- Al2Cl8V (C2/c), neutral native vanadium interstitial, 44-atom supercell: sX-LDA theoretical largest eigenvalue gap in the neighborhood of the Fermi level 1.780 eV, theoretical energy separation between the highest filled and lowest empty states 1.780 eV, total spin moment per cell 11 μ_B, maximum local spin moment 2.745 μ_B
- B2Mn3 (P4/mbm): HISS net magnetization 1.84 μB/atom
- AlS2Se2Ta (P-1): rev-vdW-DF2 theoretical energy band gap 0.00 eV
- Al3B3P4As2 (P3m1), neutral As-on-B antisite (next to 3 As and 1 P), 48-atom cell, from the pure elements: r²SCAN (remark: doubtful) formation enthalpy 2.09 eV
- AgMgP (F-43m): PET-OMat-S (machine-learned potential) average volume per atom 19.2 Å³/atom
- Ni3Pd2 (R-3m), (10-11) slab, 9.0 Å slab: vdW-DF2 average DOS within approximately ±0.2 eV of the Fermi level 1.615 states/eV per atom, spin polarization around the Fermi energy -59.35 %, maximum local spin moment 0.746 μ_B
- NbO6Pb2Ti (P4/mmm), substitutional Ru impurity at the Ti site (Ru_Ti), 1 out of 4: HSE ΔE_sub 4.42 eV
- NbRu3Ge2 (P4/mmm), (101) surface, 11.4 Å film: HSE E_vac − EF 4.49 eV
- Cu7RuV (Imm2): GGA-PBEsol average volume per atom 11.9 Å³/atom
- Si6TaV2 (C222), substitutional W impurity at the Ta site (W_Ta), 1 out of 4: HSE ΔE_sub 0.40 eV
- Ag2Cu4In3PdSn2 (Pm): r²SCAN (remark: doubtful: a label or description may not fit the structure that was computed) excess enthalpy over a mechanical mixture of R3m Cu4Ag3In3Sn2 and R3m Cu4Pd3In3Sn2 -1.275 meV/atom
- CuO4Sn3 (I4mm): rev-vdW-DF2 average DOS within approximately ±0.4 eV of the Fermi level 0.324 states/eV per atom, spin polarization around the Fermi energy 2.66 %, maximum local spin moment 0.221 μ_B
- Hf2ScZr4 (R-3m), (10-11) slab, 8.2 Å slab: r²SCAN surface energy 1.77 J/m^2
- CuSb2Y (P4/nmm), (100) slab, 6.4 Å slab: GGA-PBEsol average DOS within approximately ±0.2 eV of the Fermi level 0.536 states/eV per atom
- SbSc5Te4 (I4/m), (100) slab, 9.2 Å slab: r²SCAN nearest-neighbor distance averaged over all atoms 2.808 Å, distance between the top and bottom atomic planes of the slab 8.706 Å, shortest nearest-neighbor distance 2.731 Å
- AuAl (Cmcm), Cd substituting for Al, 1 in 12: GGA-PBEsol average DOS within approximately ±0.4 eV of the Fermi level 0.264 states/eV per atom